DFT results

At the HSE06+SOC level, electrons as charge carriers in AuGaSe2 [P42/m] shows a maximum power factor divided by relaxation time at 300 K with a Seebeck coefficient magnitude of at least 100 μV/K of 4.3 ×10¹⁰ W/(m K² s) and a maximum power factor divided by relaxation time at 600 K with a Seebeck coefficient magnitude of at least 100 μV/K of 17 ×10¹⁰ W/(m K² s).
At the r²SCAN+SOC level, holes in BaAu2P4 [Fddd] (remark: The undoped crystal's own electrons and holes change the coefficient by 10 μV/K or more up to 10¹⁸ per cm³ at 600 K and up to 10¹⁹ at 900 K, and the second set's often at heavier doping and lower temperature too. Those values hang on the gap, and on giving electrons and holes the same relaxation time. r2SCAN usually makes a gap too narrow. HSE06 gives these bands a gap of 0.75 eV) shows a highest power factor normalised by the relaxation time at 300 K of 18 ×10¹⁰ W/(m K² s), a highest power factor normalised by the relaxation time at 600 K of 35 ×10¹⁰ W/(m K² s) and a highest power factor normalised by the relaxation time at 900 K of 50 ×10¹⁰ W/(m K² s).